Calculated properties

Within DFT-r2SCAN, monoclinic MoB$_2$O$_6$ (Cm, no. 8) is found to have an atomic volume of 13.2 Å3/atom. Sb2SiS5 (P21212) was studied in r2SCAN+rVV10, where its net magnetization equals 0.00 μB/atom. monoclinic CuAsF$_5$ (P2$_1$, no. 4) was studied in r2SCAN+rVV10, where its net magnetization equals 0.00 μB/atom. Within DFT-r2SCAN, orthorhombic chromium tungsten nitride (CrWN$_2$) (Cmcm, no. 63) is found to have an atomic volume of 10.2 Å3/atom. Within DFT-r2SCAN, InWN3 (Cmme) is found to have an E$_{form}$ of -0.18 eV per atom. Within DFT-r2SCAN, tetragonal vanadium gold germanide (V$_2$AuGe) (I4/mmm, no. 139) is found to have an E$_{form}$ of -0.23 eV per atom. cubic Fe$_3$ZnAl$_4$ intermetallic (Im$\bar{3}$m, no. 229) was studied in DFT-PBEsol, where its G equals 101 GPa and its modulus of elasticity equals 252 GPa. Within r2SCAN+rVV10, BaHg3Fe2Os2O12 (Pn-3) is found to have a G of 65 GPa and a modulus of elasticity of 174 GPa.